Crystal, System, Method, Remark, Principal ⁶⁹Ga hyperfine value (smallest in size) [MHz], Principal ⁶⁹Ga hyperfine value (middle in size) [MHz], Principal ⁶⁹Ga hyperfine value (largest in size) [MHz]
GaN, "Al incorporated on the Ga sublattice paired with Mn incorporated on the Ga sublattice, charge +1, spin 3/2, about C1 symmetry, nucleus: Ga with 4 N at 1.93 to 2.00 Å, 3.19 Å from the atom with the most spin", HSE06, the isotropic part lacks core polarization, 21.7, 22.0, 26.2
monoclinic Ga2O3, "Be incorporated on the Ga sublattice paired with an interstitial H atom, charge +1, spin 1/2, on the Ga site with 4 O at a mean 1.84 Å, about C1 symmetry, nucleus: Ga with 4 O at 1.83 to 1.87 Å, 3.23 Å from the atom with the most spin", HSE06, the isotropic part lacks core polarization, -25.0, -26.4, -26.9